Computed values

m-HfO2(001) on a-SiO2, O atom (bonded to 1 H at 0.96 Å, 1 Si at 1.83 Å and 1 Hf at 2.19 Å; bonded to the added H; 0.7 Å into the amorphous SiO2 from the interface) at interstitial H (charge +1; 1.5 Å into the amorphous SiO2 from the interface) in a stack
functional: HSE06 ΔSCF
remark: atoms' shifts narrowly missed their lab check; one small model of the interface; includes this model's interface dipole
ΔBE of O 1s (reference: mean line inside monoclinic HfO2, defect absent): 2.40 eV

amorphous InGaZnO4 generated with a cooling rate of 270 K/ps, O atom (neighbours Ga at 1.99 Å (which has 5 O), In at 2.07 Å (5 O), In at 2.07 Å (4 O); 3.12 Å from the defect) at an O vacancy holding one H (charge +1; as H on metal; the missing O was bonded to 2 In, 1 Ga and 1 Zn; nearest metals In at 2.0 Å, Zn at 2.2 Å, In at 2.8 Å, Ga at 3.3 Å and Ga at 3.5 Å)
functional: LAK ΔSCF on r²SCAN geometries
remark: not checked against measurements; a learned potential made the glass; includes a lasting rearrangement of the glass; without the cell's charged background, about 0.2 eV higher per unit of positive charge
ΔE_B(O 1s) with respect to the pristine-film O average: -0.08 eV

amorphous In-Ga-Zn-O (In:Ga:Zn = 1:1:2), O atom (neighbours Ga at 1.85 Å (which has 4 O), In at 2.08 Å (5 O), In at 2.19 Å (4 O); 3.57 Å from the defect) at an O vacancy (charge 0; the missing O was bonded to 1 In, 1 Ga and 2 Zn; nearest metals Zn at 1.6 Å, In at 1.9 Å, Zn at 2.3 Å, Ga at 2.5 Å and Zn at 3.2 Å)
functional: HSE06 ΔSCF on r²SCAN geometries
remark: not checked against measurements; a learned potential made the glass; it may ionize in a larger cell; includes a lasting rearrangement of the glass
ΔE_B(O 1s) with respect to the pristine-film O average: -0.25 eV

OH-terminated m-HfO2(-111) (terminal OH: 2.3 nm⁻², bridging OH: 2.3 nm⁻²), O atom (bonded to C) of intact adsorbed tricarbonyl(2,3-dimethylbutadiene)ruthenium, coverage = 0.76/nm2
functional: r²SCAN ΔSCF on r²SCAN+rVV10 geometries
remark: not checked against measurements
core-level O 1s binding-energy shift (relative to O bonded to C in gaseous Ru(dmbd)(CO)3): 0.15 eV
initial-state part of the O 1s shift (relative to O bonded to C in gaseous Ru(dmbd)(CO)3): 0.93 eV
final-state (screening) part of the O 1s shift (relative to O bonded to C in gaseous Ru(dmbd)(CO)3): -0.78 eV

amorphous In-Ga-Zn-O (In:Ga:Zn = 4:2:3), O atom (of a hydroxyl; neighbours Zn at 2.12 Å (which has 4 O), In at 2.22 Å (6 O), In at 2.38 Å (4 O); H at 0.975 Å; 0.98 Å from the defect) at interstitial H (charge -1; as a hydroxyl; nearest metals Zn at 2.7 Å, Ga at 2.7 Å, Zn at 2.7 Å, In at 2.8 Å and In at 3.0 Å)
functional: r²SCAN ΔSCF
remark: a learned potential made the glass; metals trap two of the electrons, and in HSE06 such forms are almost never as stable as charge +1; includes a lasting rearrangement of the glass; without the cell's charged background, about 0.2 eV higher per unit of positive charge
ΔE_B(O 1s) with respect to the pristine-film O average: 0.76 eV

dehydrated a-SiO2 surface carrying free OH groups (1.4 per nm²) alongside strained, exposed Si atoms, O atom (bonded to C and Al, and to Si of the surface) of intact adsorbed AlMe2(OiPr), coverage = 0.69/nm2
functional: r²SCAN ΔSCF on r²SCAN+rVV10 geometries
remark: not checked against measurements; one small patch, and a learned potential made the glass; the surface is metastable, as it has a lower form; at best metastable, as a reacted form is lower
O 1s core-level shift (CLS) referenced to the O with bonded neighbors C and Al in the free Me2Al(OiPr) molecule: 2.05 eV
initial-state part of the O 1s shift (relative to O bonded to C and Al in gaseous AlMe2(OiPr)): 2.83 eV
final-state (screening) part of the O 1s shift (relative to O bonded to C and Al in gaseous AlMe2(OiPr)): -0.78 eV

am-Al2O3 with a surface OH concentration of 7.2 per nm², O atom (in CH3O3S; bonded to S; accepting an H bond from O; one of 2 alike) of reacted MeSO3H (split into CH3O3S (on Al) and H (on O)), coverage = 0.90/nm2
functional: r²SCAN ΔSCF on r²SCAN+rVV10 geometries
remark: not checked against measurements; one small patch, and a learned potential made the glass; the surface is metastable, as it has a lower form; other products may be lower
core-level shift (CLS) of O 1s with respect to O bound to S in the free methanesulfonic acid molecule: -1.00 eV
initial-state part of the O 1s shift (relative to O bonded to S in gaseous MeSO3H): 0.07 eV
final-state (screening) part of the O 1s shift (relative to O bonded to S in gaseous MeSO3H): -1.07 eV

Si(001)-supported HfO2/SiO2 containing La dopants, O atom (bonded to 1 Si at 1.61 Å and 2 La at 2.37 to 2.44 Å; 0.2 Å into the amorphous HfO2 from the SiO2/HfO2 interface nearest the channel's upper face) in a stack
functional: HSE06 ΔSCF
remark: atoms' shifts narrowly missed their lab check; one small model of the interface; includes this model's interface dipole
O 1s XPS chemical shift referenced to the mean line in the interior of the amorphous SiO2 above the channel: -1.68 eV

non-crystalline In2O3, O atom (neighbours In at 2.06 Å (which has 6 O), In at 2.09 Å (5 O), In at 2.09 Å (5 O); 2.43 Å from the defect) at an O vacancy holding two H (charge 0; as two H on metals; the missing O was bonded to 4 In; nearest metals In at 1.8 Å, In at 2.4 Å, In at 2.5 Å, In at 3.1 Å and In at 3.7 Å)
functional: HSE06 ΔSCF on r²SCAN geometries
remark: not checked against measurements; a learned potential made the glass
ΔE_B(O 1s) with respect to the pristine-film O average: -0.16 eV

bare Ru(0001), O atom (bonded to N) of intact adsorbed NO, coverage 0.99 per nm²
functional: PBEsol ΔSCF on r²SCAN+rVV10 geometries
remark: not checked against measurements
ΔBE(O 1s) vs. O bonded to 2 H in gas-phase H2O, after adding the work function Φ of the adsorbate-free surface: -4.35 eV

TiN(001)/m-HfO2(010)/TiN(001) stack with 3.7 extra O atoms per nm², O atom (bonded to 1 Ti at 1.81 Å and 1 Hf at 1.97 Å with an angle of 122°; 2.5 Å from the defect's centre; 1.9 Å into the monoclinic HfO2(010) from the electrode's outer plane) at interstitial F (2.6 Å into the monoclinic HfO2(010) from the electrode's outer plane) in a stack
functional: r²SCAN ΔSCF
remark: atoms' shifts narrowly missed their lab check; one small model of the interface; includes a wider rearrangement of the stack
ΔBE (O 1s, same atom, with defect minus without): -0.57 eV

monoclinic ZrO2 (space group P21/c), Sn on Zr's site, charge 0, atom: O with 1 Sn at 2.10 Å and 3 Zr at 2.20 to 2.33 Å, 2.1 Å from the defect
functional: r²SCAN ΔSCF
remark: such values missed their lab check
ΔE_B(O 1s) relative to the same site in the perfect lattice: 0.12 eV
O 1s BE shift referenced to the mean over O sites in the pristine host: 0.34 eV
O 1s initial-state CLS vs. the equivalent site in defect-free bulk: 0.20 eV
screening contribution to the O 1s binding-energy shift with respect to the corresponding site in the pristine crystal: -0.08 eV

a-In-Zn-O (cation ratio In:Zn = 2:1), O atom (of a hydroxyl; neighbours Zn at 2.00 Å (which has 4 O), In at 2.18 Å (6 O), In at 2.26 Å (6 O); H at 1.011 Å; 1.01 Å from the defect) at interstitial H (charge +1; as a hydroxyl; nearest metals Zn at 2.3 Å, In at 2.6 Å, In at 2.7 Å, In at 2.8 Å and In at 2.8 Å)
functional: r²SCAN ΔSCF
remark: a learned potential made the glass; without the cell's charged background, about 0.2 eV higher per unit of positive charge
ΔE_B(O 1s) with respect to the pristine-film O average: 1.28 eV

Si(001)–SiO2 interface model 2, O atom (bonded to 2 Si at 1.60 to 1.74 Å with an angle of 120°; 2.3 Å from the defect's centre; 0.6 Å into the amorphous SiO2 from the interface) at interstitial H (charge -1; at the interface) in a stack
functional: HSE06 ΔSCF
remark: atoms' shifts narrowly missed their lab check; one small model of the interface
O 1s CLS vs. mean BE inside defect-free a-SiO2: -2.18 eV

Al2O3/Al0.25Ga0.75N(0001) stack, O atom (bonded to 3 Al at 1.78 to 1.86 Å; 5.3 Å from the defect's centre; 3.4 Å into the amorphous Al2O3 from the interface at the Ga face (0001) of Al0.25Ga0.75N) at an O vacancy (charge 0; 4.8 Å into the amorphous Al2O3 from the interface at the Ga face (0001) of Al0.25Ga0.75N) in a stack
functional: HSE06 ΔSCF
remark: atoms' shifts narrowly missed their lab check; one small model of the interface; the glass has partly ordered; atoms move off their sites
O 1s CLS vs. mean BE inside defect-free a-Al2O3: -0.12 eV

a-In-Ga-O (cation ratio In:Ga = 1:1), hydroxyl's O at interstitial H (charge +1)
functional: HSE06 ΔSCF on r²SCAN geometries
remark: a learned potential made the glass; without the cell's charged background, about 0.2 eV higher per unit of positive charge; some sites include a lasting rearrangement of the glass
mean O 1s binding-energy shift of the 4 sites coordinated by 1 In and 1 Ga, referenced to the mean for O in the defect-free film: 1.09 eV

a-In-Zn-O (cation ratio In:Zn = 1:3), O atom (neighbours Zn at 2.02 Å (which has 4 O), Zn at 2.04 Å (4 O), Zn at 2.05 Å (4 O), In at 2.20 Å (5 O); 2.07 Å from the defect) at an O vacancy (charge +2; the missing O was bonded to 1 In and 3 Zn; nearest metals Zn at 1.9 Å, In at 2.6 Å, Zn at 2.7 Å, Zn at 2.7 Å and Zn at 3.1 Å)
functional: HSE06 ΔSCF on r²SCAN geometries
remark: not checked against measurements; a learned potential made the glass; without the cell's charged background, about 0.2 eV higher per unit of positive charge
ΔE_B(O 1s) with respect to the pristine-film O average: 0.63 eV

clean NiSi(010) slab (Miller indices referred to the Pnma cell with b shortest), O atom (bonded to H and C, and to Si of the surface; donating an H bond to O) of intact adsorbed acetylacetone (enol), coverage = 0.89/nm2
functional: PBEsol ΔSCF on r²SCAN+rVV10 geometries
remark: not checked against measurements; the thin slab distorts; the surface is metastable, as it has a lower form
core-level O 1s binding-energy shift (relative to O bonded to H and C in gaseous Hacac, after adding the adsorbate-free surface's work function): -0.60 eV

bare C54-phase TiSi2(001), O atom (in CO; bonded to C) of reacted CoCp(CO)2 (split into C5H5Co (on Si and Ti), CO (on Ti) and CO (on Si and Ti)), coverage = 0.64/nm2
functional: r²SCAN ΔSCF on r²SCAN+rVV10 geometries
remark: not checked against measurements; the thin slab distorts; the surface is metastable, as it has a lower form; other products may be lower
core-level O 1s binding-energy shift (relative to O bonded to C in gaseous CoCp(CO)2, after adding the adsorbate-free surface's work function): -3.06 eV
initial-state part of the O 1s shift (relative to O bonded to C in gaseous CoCp(CO)2, after adding the adsorbate-free surface's work function): -0.09 eV
final-state (screening) part of the O 1s shift (relative to O bonded to C in gaseous CoCp(CO)2, after adding the adsorbate-free surface's work function): -2.97 eV

wurtzite AlN, O-O pair (O_N–O_N), charge -2, atom: O with 3 Al at 1.72 to 1.84 Å, part of the defect
functional: r²SCAN ΔSCF
remark: such values missed their lab check
O 1s XPS chemical shift vs. O on the N site (q = +1): -4.62 eV
initial-state component of the O 1s XPS chemical shift, referenced to oxygen substituting for nitrogen in the +1 charge state: -4.61 eV
core-hole screening contribution to the O 1s binding-energy shift with respect to substitutional O_N with charge +1: -0.01 eV

2H-WSe2, O-vacancy pair (O_Se–V_Se), 2H polytype, at the measured lattice, charge 0, atom: O with 3 W at 2.05 Å, part of the defect
functional: HSE06 ΔSCF on r²SCAN geometries
remark: such values missed their lab check
O 1s XPS chemical shift vs. O on the Se site (q = 0): -0.01 eV